Simulation summary

monoclinic La3Ni4InGa [No. 8] / DFT-PBEsol / crystallographic density D_x 7.786 g/cm³ / mean nearest-neighbour (NN) spacing 2.590 angstrom / a-axis lattice constant 10.10 angstrom / cell length b 4.240 angstrom / lattice parameter c 8.392 angstrom / interaxial angle β in the conventional cell 96.95 deg
rhombohedral LaY2ScIn4 [No. 166], neutral V(Sc) center, supercell of 32 atoms / OFR2 / density of electronic states g(E) within roughly 0.4 eV on either side of the Fermi level 0.685 states/eV per atom
rhombohedral Zr2Ti2NbN5 [No. 160], neutral Zr(Nb) center, supercell of 40 atoms / r2SCAN+SOC (remark: doubtful: the cells may differ in a second way, such as a distortion that only some of them made, so their differences needn't come from the stated change) / density of electronic states g(E) within roughly 0.4 eV on either side of the Fermi level 0.366 states/eV per atom
HfZr4TiN6 [P3m1], O substituting for N (site 1 of 6), 1 in 18 / DFT (r2SCAN) / density of electronic states g(E) within roughly 0.4 eV on either side of the Fermi level 0.335 states/eV per atom
tetragonal Co3Pt [No. 139], (100)-oriented surface, d_slab = 3.6 Å / DFT-PBEsol / net magnetic moment μ 1.53 μB per atom
cubic TiNbVSn [No. 216], neutral Nb(Ti) center, 32-atom cell, μ_i = μ_i(pure element) / DFT (r2SCAN) (remark: doubtful) / ΔE_f 0.91 eV
rhombohedral RuPt [No. 166], (11-20)-oriented surface, d_slab = 4.1 Å / DFT-PBEsol / work function 5.05 eV
monoclinic Cr2AsPS8 [No. 8] / DFT (r2SCAN) (remark: doubtful: it includes the strain energy of another functional's geometry) / enthalpy of formation -0.54 eV atom⁻¹
rhombohedral PdAuBi6 [No. 148] / DFT (LDA) / density of electronic states g(E) within roughly 0.2 eV on either side of the Fermi level 0.522 states/eV per atom
cubic MnSb2 (manganese diantimonide) [No. 205], (111)-oriented surface, d_slab = 11.2 Å / DFT (r2SCAN) / work function 4.58 eV
GdCuAl4Ge2 [C2/m] / DFT (r2SCAN) / volume per atom 18.9 Å³/atom
rhombohedral Ti4MoC5 [No. 166], Si(C) center (site 1 of 3), substituted fraction x = 1/20 / r2SCAN+SOC / density of electronic states g(E) within roughly 0.4 eV on either side of the Fermi level 0.266 states/eV per atom
monoclinic Zr2Ti4MoN7 [No. 12], (001)-oriented surface, d_slab = 13.5 Å / hybrid DFT (HSE06) / work function 2.07 eV
Se [Pm-3m] / PET-MAD-S 1.6 (machine-learned potential) / longitudinal acoustic velocity (polycrystalline average) 4.061 km s⁻¹ / polycrystalline transverse sound velocity 1.737 km s⁻¹ / Debye temperature from elastic constants 207.5 K [experimental value: Se (amorphous): longitudinal speed of sound = 1.84 km/s (290 K), transverse speed of sound = 0.96 km/s (290 K); Se (γ): Debye temperature = 152 K (calorimetric)]
orthorhombic Nb6WIr [No. 38], Ti(Nb) center (site 1 of 4), substituted fraction x = 1/24 / vdW-DF-cx (remark: doubtful: it includes the strain energy of another functional's geometry) / substitution energy 0.08 eV
Ba5AgZn4 [P4/mmm] / DFT-PBEsol / density of electronic states g(E) within roughly 0.2 eV on either side of the Fermi level 0.843 states/eV per atom / G_VRH 16.20 GPa / modulus of elasticity (Hill average) 40.00 GPa / single-crystal elastic constant C11 44.20 GPa / single-crystal elastic constant C12 15.80 GPa / single-crystal elastic constant C13 16.09 GPa
orthorhombic NaGe6 [No. 63] / DFT-PBEsol / K_0 52 GPa
rhombohedral SrMg2Rh [No. 160] / DFT-PBEsol / enthalpy of formation -0.19 eV atom⁻¹
monoclinic ordered Mg0.375Cd0.625Te [No. 6], neutral V(Mg) center (site 1 of 3), 32-atom cell, μ_i = μ_i(pure element) / TM (remark: doubtful: it includes the strain energy of another functional's geometry) / ΔE_f 3.75 eV
tetragonal Fe4Co3 [No. 139], (001)-oriented surface, d_slab = 9.8 Å / DFT-PBEsol / specific surface energy 3.01 J m-2
SrMg2PtIn [I4mm], (100) surface, 10.9 Å film / r2SCAN+SOC / density of electronic states g(E) within roughly 0.2 eV on either side of the Fermi level 0.520 states/eV per atom
orthorhombic Pt2PdGe [No. 69], Si(Ge) center, substituted fraction x = 1/8 / DFT (r2SCAN) / substitution energy -0.61 eV
monoclinic CaLa2BSn [No. 12] / DFT-PBEsol / volume per atom 27.7 Å³/atom
tetragonal Zr2Ni2GeSb [No. 122], (110)-oriented surface, d_slab = 4.2 Å / DFT-PBEsol / density of electronic states g(E) within roughly 0.2 eV on either side of the Fermi level 1.074 states/eV per atom